Calculated properties

1. InGaS2, sheet: PET-OMat-S (machine-learned potential) (remark: doubtful: the cell and its end members may not have kept one structure) mixing enthalpy ΔH_mix with respect to InS and GaS in the same 2D structure 9.769 meV/atom
2. InGa5S6, ultrathin sheet: PET-OMat-S (machine-learned potential) (remark: doubtful: the cell and its end members may not have kept one structure) mixing enthalpy ΔH_mix with respect to InS and GaS in the same 2D structure 9.261 meV/atom